formula	system	theory	remark	result
Pt6Si5(001) [P2_1/m] deposited on La2O2Se(0001) [P-3m1]	-	r2SCAN+rVV10	this method failed a lab check: work of separation	work of separation (WoS) 1.66 J m-2
Lu2WO6(001) [P2/c] on YFeO3(100) [Pnma]	-	r2SCAN+rVV10 with HSE06 band edges	-	band offset VBM(Lu2WO6) − VBM(YFeO3) -0.59 eV; band offset CBM(Lu2WO6) − CBM(YFeO3) 0.52 eV
Tl3Y electrode on a-SiO2	-	r2SCAN with HSE06 band edges	a learned potential made the glass; doubtful	Schottky barrier height for holes 5.494 eV
1L antimonene/NbN(100)	-	r2SCAN+rVV10 with HSE06 band edges	the sheet didn't stay whole; this method failed a lab check: a barrier's change between two contacts, against spectra	Schottky barrier height for electrons 0.676 eV; Schottky barrier height for holes 0.793 eV
interface of ZnSe0.75Te0.25 with ZnS0.125Se0.875, pseudomorphic on ZnSe(110)	-	HSE06+SOC	-	band offset CBM(ZnS0.125Se0.875) − CBM(ZnSe0.75Te0.25) -0.145 eV; band offset VBM(ZnSe0.75Te0.25) − VBM(ZnS0.125Se0.875) 0.536 eV; calculated bandgap of ZnSe0.75Te0.25 1.952 eV; calculated bandgap of ZnS0.125Se0.875 2.343 eV
Sn in place of Ga or In at the interface of In0.5Ga0.5As on InP(001)	0.72×10¹⁴ per cm²	r2SCAN	-	E_seg (relative to bulk InP) -0.19 eV; E_seg (relative to bulk In0.5Ga0.5As) 0.07 eV
I-42m Zr3GeO8(001) on Fm-3m Ni(100)	-	r2SCAN+rVV10	an idealized interface; this method failed its lab check	inverse interfacial capacitance density including ionic relaxation 0.6 m²/F; interface contribution to EOT (relaxed ions) 0.2 Å
NdTe(100) [Fm-3m]/MoSe2(0001) [P6_3/mmc] interface	-	r2SCAN+rVV10 with HSE06 band edges	this method failed a lab check: a barrier's change between two metals on one substrate; 4f levels left out	Schottky barrier height for electrons 0.43 eV; Schottky barrier height for holes 0.97 eV
Pnma Ni2Ge(100) on P21/m ZrSe3(001)	-	r2SCAN+rVV10 with HSE06 band edges	this method failed a lab check: a barrier's change between two metals on one substrate	Schottky barrier height for electrons 0.20 eV; Schottky barrier height for holes 0.75 eV
interface between YAu and ZnTe(001)	-	r2SCAN	-	interface energy E_int -0.30 J m-2
NiAl(110) [Pm-3m]/In4Sn3O12(001) [P-1] interface	-	r2SCAN+rVV10 with HSE06 band edges	this method failed a lab check: a barrier's change between two metals on one substrate	Schottky barrier height for electrons -0.49 eV; Schottky barrier height for holes 3.27 eV
Ni3Si(110) [Pm-3m] deposited on Sc2O3(110) [Ia-3]	-	r2SCAN+rVV10	-	d_min (film–substrate) 1.87 Å; potential step due to the interface dipole 1.45 eV
TmIn3(100) [Pm-3m]/In2O3(100) [Ia-3] interface	-	r2SCAN+rVV10 with HSE06 band edges	this method failed a lab check: a barrier's change between two metals on one substrate; 4f levels left out	Schottky barrier height for electrons -0.67 eV; Schottky barrier height for holes 3.28 eV
I4/mmm Ba4As2O(101) on P-3c1 Mg4Ta2O9(0001)	-	r2SCAN+rVV10 with HSE06 band edges	-	band offset VBM(Ba4As2O) − VBM(Mg4Ta2O9) 3.71 eV; band offset CBM(Ba4As2O) − CBM(Mg4Ta2O9) -1.04 eV
Rb2Se(111) [Fm-3m] deposited on MnF2(101) [P4_2/mnm]	-	r2SCAN+rVV10	-	work of separation (WoS) 0.41 J m-2; d_min (film–substrate) 2.64 Å; potential step due to the interface dipole -2.56 eV
interface between TiN and ZnTe(001)	-	r2SCAN	-	interface energy E_int 1.50 J m-2
a-Al2O3 deposited on 1L MoSe2	-	r2SCAN with hybrid band edges	a learned potential made the glass; this method failed its lab check	conduction band offset (Al2O3 relative to MoSe2) 1.674 eV; valence band offset (barrier for holes) 3.777 eV
Zr5Te4(110) [I4/m] deposited on CaI2(0001) [P-3m1]	-	r2SCAN+rVV10	this method failed a lab check: work of separation	work of separation (WoS) 0.22 J m-2
Mo2N(001) [I4_1/amd]/BaZnF4(010) [Cmc2_1] interface	-	r2SCAN+rVV10 with HSE06 band edges	this method failed a lab check: a barrier's change between two metals on one substrate	Schottky barrier height for electrons 0.61 eV; Schottky barrier height for holes 6.56 eV
NiGe(001) [Pnma] deposited on LaNi2(100) [Fd-3m]	-	r2SCAN+rVV10	-	work of separation (WoS) 2.99 J m-2; d_min (film–substrate) 2.24 Å; work function difference (NiGe minus LaNi2) 2.09 eV
I-42d CuGaTe2(103) on C2/m Al2O3(100)	-	r2SCAN+rVV10 with HSE06 band edges	-	band offset VBM(CuGaTe2) − VBM(Al2O3) 3.20 eV; band offset CBM(CuGaTe2) − CBM(Al2O3) -2.24 eV
Mo(110)/Mo2C(111) (ζ-Fe2N type) stack	-	r2SCAN+rVV10	-	interfacial cleavage energy 4.38 J m-2; effective work of adhesion min(W_sep, 2γ_metal) 4.38 J m-2; Young–Dupré contact angle 73 deg; interface distance d_int 1.69 Å
P63/mmc CuScO2(11-20) on I41/amd TiO2(112)	-	r2SCAN+rVV10	-	work of separation (WoS) 1.16 J m-2; d_min (film–substrate) 1.88 Å; potential step due to the interface dipole -1.65 eV
interface between ScSi and Si(111), with segregated Mo	-	r2SCAN with HSE06 band edges	this method failed its lab check	Schottky barrier height for electrons 0.41 eV; Schottky barrier height for holes 0.71 eV